Computed values

Crystal & Space group & Theory & Result \\
\hline
hexagonal Mn3NbB2 & P6/mmm & r2SCAN & formation energy -0.2 eV/atom \\
orthorhombic CuNiCoGe2 & Pmma & r2SCAN & net magnetization 0.0 Bohr magnetons per atom \\
monoclinic VCs2Te2Se & C2/m & HSE06 & computed band gap 1.8 eV \\
trigonal Ti3Hf2N4 & P-3m1 & r2SCAN & orbital-resolved DOS at E_F for Hf 5d (eV⁻¹ per Hf atom) 0.25; orbital-resolved DOS at E_F for Ti 3d (eV⁻¹ per Ti atom) 0.79; orbital-resolved DOS at E_F for N 2p (eV⁻¹ per N atom) 0.090 \\
hexagonal Ta2Zr3Ge3 & P63/mcm & r2SCAN & 4p-projected electron count per Ge site in the occupied bands 3.0; centroid of the occupied Ge 4p PDOS (E_F = 0) -3.52 eV \\
cubic Ir4InSe8 & F-43m & r2SCAN & average partial charge on indium by Bader partitioning 1.02 e; average partial charge on iridium by Bader partitioning 0.27 e; average partial charge on selenium by Bader partitioning -0.26 e \\
tetragonal Ga2ZnRh4Ni & P4/mmm & r2SCAN & bulk elastic modulus 215 GPa \\
PtCu5Au4 & P4/mmm & r2SCAN & distance between the nearest platinum and copper atoms 2.61 Å; distance between the nearest copper and gold atoms 2.69 Å \\
trigonal BaRb2O2 & P-3m1 & r2SCAN+rVV10 & in-plane (ab) hole effective mass 3.5 m_e \\
RaTc2P2 & I4/mmm & r2SCAN & Fermi-level density of states 0.62 per eV per atom \\
NbNi2Te2Se & P21/m & r2SCAN+rVV10 & plasma frequency ω_p 1.77 eV; RMS Fermi velocity 2.47 ×10⁵ m/s; resistivity–mean free path product (ρλ) 42.5 ×10⁻¹⁶ Ω m²; smallest principal plasma frequency 0.57 eV; highest plasma frequency ω_p in any direction 2.73 eV; ρλ product along the best axis 19.0 ×10⁻¹⁶ Ω m² \\
Ti3AlN & Cmcm & r2SCAN & ⟨ε_2^inter⟩ (800–2500 nm) 25 \\